Calculated properties

LAK on r²SCAN geometries run on a-In-Ga-O (cation ratio In:Ga = 1:2), Ga atom (bonded to 4 O; 3.48 Å from the defect) at an O vacancy (charge +2; the missing O was bonded to 3 Ga; nearest metals Ga at 1.8 Å, Ga at 2.1 Å, Ga at 2.8 Å, In at 3.1 Å and Ga at 3.5 Å) (remark: such values missed their lab check; a learned potential made the glass) finished: quadrupole coupling C_Q of ⁷¹Ga = 19.9 MHz
LAK on r²SCAN geometries run on amorphous InGaZnO_x (In/Ga/Zn molar ratio 1/4/1), Ga atom (bonded to 5 O; 2.89 Å from the defect) at an O vacancy holding one H (charge -1; as H on metal; the missing O was bonded to 2 Ga; nearest metals Ga at 1.9 Å, Ga at 2.3 Å, Zn at 2.6 Å, Ga at 2.9 Å and Zn at 3.0 Å) (remark: such values missed their lab check; a learned potential made the glass; metals trap two of the electrons, and in HSE06 such forms are almost never as stable as charge +1) finished: quadrupole coupling C_Q of ⁷¹Ga = 10.1 MHz
LAK on r²SCAN geometries run on a-Ga-Zn-O (cation ratio Ga:Zn = 1:1), Ga atom (bonded to 4 O at 1.82 to 1.89 Å), no defects, quench #8 (remark: such values missed their lab check; a learned potential made the glass) finished: quadrupole coupling C_Q of ⁷¹Ga = 18.7 MHz
DFT (r2SCAN) run on a-Ga-Zn-O (cation ratio Ga:Zn = 2:1), Ga atom (bonded to 4 O; 3.77 Å from the defect) at an O vacancy with one H 3.4 Å away (charge +1; as H on metal; the missing O was bonded to 2 Ga and 1 Zn; the metals nearest to the vacant site are Ga at 1.7 Å, Ga at 2.0 Å, Zn at 2.1 Å, Ga at 3.3 Å and Zn at 3.4 Å) (remark: such values missed their lab check; a learned potential made the glass; the sign means little, as η is near 1) finished: quadrupole coupling C_Q of ⁷¹Ga = -21.4 MHz, field-gradient asymmetry η = 0.97